At the DFT (PBEsol) level, Sr2MgP2 (space group Cmc21, #36) shows a formation energy per atom of -1.06 eV atom⁻¹.
At the r2SCAN meta-GGA level, Ag2Al (space group Cm) shows a formation energy per atom of -0.04 eV atom⁻¹.
According to PET-OMat-S (machine-learned potential), RuNi3Ge2 (space group P4mm, #99) has a formation energy per atom of -0.20 eV atom⁻¹.
At the DFT-LDA level, Ga2BP3 (space group Imm2) (remark: doubtful: it includes the strain energy of another functional's geometry) shows a formation energy per atom of -0.27 eV atom⁻¹.
According to MACE-MPA-0 (machine-learned potential), Ag2Ni3As (space group R-3m, #166) has a formation energy per atom of 0.00 eV atom⁻¹.
According to PET-OMAD-S (machine-learned potential), LaRhAl4Si2 (space group P4/mmm, #123) has a formation energy per atom of -0.61 eV atom⁻¹.
According to rSCAN, In4LaY (space group F-43m, #216) (remark: doubtful: it includes the strain energy of another functional's geometry) has a formation energy per atom of -0.55 eV atom⁻¹.
At the HSE06 hybrid DFT level, TiVTa6 (space group P4/mmm, #123) (remark: doubtful: it includes the strain energy of another functional's geometry) shows a formation energy per atom of 0.06 eV atom⁻¹.